crystal & symmetry & case & functional & remark & result \\
\hline
m-HfO$_2$ & - & B interstitial, charge 0, spin 1/2, about C1 symmetry, nucleus: O with 3 Hf at 2.01 to 2.11 Å, 2.63 Å from the atom with the most spin & PBEsol on HSE06 geometries & this charge is never the stable one & isotropic ¹⁷O HFCC -12.3 MHz; ¹⁷O dipolar hyperfine coupling T (A∥ = a$_{iso}$ + 2T) -3.08 MHz; ¹⁷O C$_Q$ 0.69 MHz; site spin magnetisation (Voronoi-cell integration) 0.026 electrons \\
alpha-quartz SiO$_2$ & P3$_2$21 & C-C pair (C$_{\mathrm{O}}$–C$_{\mathrm{Si}}$), charge -1, spin 1/2, about C1 symmetry, nucleus: O with 1 C at 1.41 Å and 1 Si at 1.62 Å, 2.45 Å from the atom with the most spin & r2SCAN on HSE06 geometries & this charge is never the stable one; in a test radical the isotropic part was over 25% off the all-electron value & isotropic ¹⁷O HFCC -25.0 MHz; ¹⁷O dipolar hyperfine coupling T (A∥ = a$_{iso}$ + 2T) -4.33 MHz \\
alpha-Al$_2$O$_3$ & - & Zr substitutional on Al, charge -1, spin 1, about C3 symmetry, nucleus: O with 4 Al at 1.86 to 2.00 Å, 3.27 Å from the atom with the most spin, mean of 3 alike & HSE06 & - & isotropic ¹⁷O HFCC -2.01 MHz; ¹⁷O dipolar hyperfine coupling T (A∥ = a$_{iso}$ + 2T) -0.42 MHz; ¹⁷O C$_Q$ 2.12 MHz; asymmetry parameter of the electric-field-gradient (EFG) tensor 0.45; site spin magnetisation (Voronoi-cell integration) 0.010 electrons; integrated p spin density inside the atomic PAW sphere 0.001 electrons \\